First-principles data

- MgCdZnO3 (P3m1): MACE-MPA-0 (machine-learned potential) formation energy -1.79 eV/atom
- ordered Sn0.2Ge0.1Si0.7 (Imm2): MS2 formation energy 0.13 eV/atom
- TiMoTe4, nanosheet, uniaxial strain ε_xx = -2%, x ∥ shortest lattice vector: PBEsol in-plane strain perpendicular to the loading direction 0.222 %
- 10H-ZnS, -0.5% [11-20] uniaxial strain: LDA calculated smallest valence-to-conduction band gap at the same k-point 1.865 eV [observed: unstrained ZnS (zinc blende, F-43m): band gap 3.7 eV]